DFT results

At the r²SCAN level, Zr2Al3 [P4/m, #83] shows a mean interband ε2 from 800 to 2500 nm of 37.